Simulation summary

Within r²SCAN+SOC, the (11-20) surface plane of InRh2Ba in R-3m (11.5 Å slab) (remark: doubtful: it includes the strain energy of another functional's geometry) is found to have a surface energy σ of 0.97 J m-2.
The (11-20) surface plane of PdSrTe in P-6m2 (4.6 Å slab) was studied in sX-LDA (remark: doubtful: this k-mesh is coarse for a metal), where its valence band maximum below the vacuum level equals 4.58 eV.
The point defect Pt_Rh (next to 12 Ir) in Rh3Ir7 in P-1 (1 in every 9 substituted) was studied in r²SCAN+SOC (remark: doubtful: it includes the strain energy of another functional's geometry), where its substitutional energy equals 0.44 eV.
Rh3MnZr4 in P4/mmm was studied in GGA-PBEsol, where its min. optical phonon freq. at Γ (imag. as negative) equals 50.19 cm-1.
AgW7 in Cmmm was studied in GGA-PBEsol, where its formation energy from the elements equals 0.15 eV atom⁻¹.
HfNiSi3 in Cmmm was studied in r²SCAN+rVV10+SOC, where its density of states N(E) averaged over approximately E_F ± 0.2 eV equals 0.188 states/eV per atom.
A neutral N vacancy (site 3 of 7) in InGa7N7As in Pm (32-atom cell, from the pure elements) was studied in r2SCAN meta-GGA, where its energy of formation equals 1.92 eV.
tetragonal Al3PdCe was studied in GGA-PBEsol, where its stiffness matrix element C33 equals 155.0 GPa, its stiffness matrix element C44 equals 49.67 GPa, its Poisson's ratio (Voigt–Reuss–Hill average) equals 0.295, its polycrystalline longitudinal elastic wave velocity v_l equals 5.277 km s⁻¹, its shear sound speed (polycrystalline) equals 2.846 km s⁻¹ and its Debye temperature from elastic wave velocities equals 353.3 K.
Within AM05, Ca2MgCu3Sn4 in C222 is found to have a density of states N(E) averaged over approximately E_F ± 0.4 eV of 0.357 states/eV per atom.
Within SCAN+rVV10, the point defect S_O (site 5 of 5) in H2CuSeO5 in P-1 (1 in every 20 substituted) is found to have a calculated HOMO-LUMO gap of 1.318 eV.
A (001) thin film of SnTaTi (roughly 7 Å in thickness, outermost Sn sites occupied by Sb) was studied in vdW-DF2, where its work function equals 4.10 eV.
Within r²SCAN+D3(BJ), the (001) surface plane of Sn3GaSc2 in I41/amd (22.6 Å slab) is found to have a surface energy σ of 1.13 J m-2.